AlGa2NAs2 in Cm by LDA → electronic density of states near the Fermi level (within about 0.2 eV) 0.032 states/eV per atom
Mo2N in P-31m, on the lattice of V2N by LDA → electronic density of states near the Fermi level (within about 0.2 eV) 0.578 states/eV per atom
Cu2TiSi in P4/mmm by PBEsol → electronic density of states near the Fermi level (within about 0.2 eV) 0.604 states/eV per atom, average vF 3.661 10⁵ m/s, arithmetic mean of the Voigt and Reuss shear moduli 74.03 GPa, E_Hill 192.2 GPa, second-order elastic constant C11 235.5 GPa, second-order elastic constant C12 142.5 GPa
ZrBe in Cmcm by PBEsol+SOC → electronic density of states near the Fermi level (within about 0.2 eV) 1.354 states/eV per atom, average vF 2.654 10⁵ m/s
Sn2TiVC4 in P3m1 by optB86b-vdW → electronic density of states near the Fermi level (within about 0.2 eV) 0.375 states/eV per atom
AlGaNP in R3m by MN15-L → electronic density of states near the Fermi level (within about 0.2 eV) 0.047 states/eV per atom
MoWGeSi3 in Amm2 by PBEsol → electronic density of states near the Fermi level (within about 0.2 eV) 0.104 states/eV per atom, arithmetic mean of the Voigt and Reuss shear moduli 184.0 GPa, E_Hill 429.7 GPa, Drude plasma energy ħω_p averaged over directions 2.530 eV, directionally averaged resistivity–mean free path product 50.20 10⁻¹⁶ Ω m², νH 0.168
Hf2C in P-3m1 by r2SCAN → electronic density of states near the Fermi level (within about 0.2 eV) 0.615 states/eV per atom, average vF 3.585 10⁵ m/s, Drude plasma energy ħω_p averaged over directions 4.027 eV, basal-plane Drude plasma energy ħω_p 4.476 eV, ħω_p,c 2.930 eV, directionally averaged resistivity–mean free path product 13.68 10⁻¹⁶ Ω m²
FeVB2 in Amm2, 10 GPa by PBEsol+SOC → electronic density of states near the Fermi level (within about 0.2 eV) 0.548 states/eV per atom, highest spin magnetic moment among all atomic sites 1.500 μB, maximum on-site orbital magnetic moment (absolute value) 0.016 μB
CoMgGe in P4/nmm, -0.75% (001) biaxial strain by HSE06 → electronic density of states near the Fermi level (within about 0.2 eV) 0.295 states/eV per atom, E_strained − E_unstrained 1.265 meV/atom, average in-plane stress (tensile positive) -1.742 GPa
GaCuNiLa in R3m, [1-100] axis strained uniaxially by +3% by HSE03 → electronic density of states near the Fermi level (within about 0.2 eV) 0.636 states/eV per atom, average vF 4.303 10⁵ m/s, E_strained − E_unstrained 4.281 meV/atom, uniaxial stress (tension positive) 2.508 GPa
W4Al in I4/m by BLYP → electronic density of states near the Fermi level (within about 0.2 eV) 0.526 states/eV per atom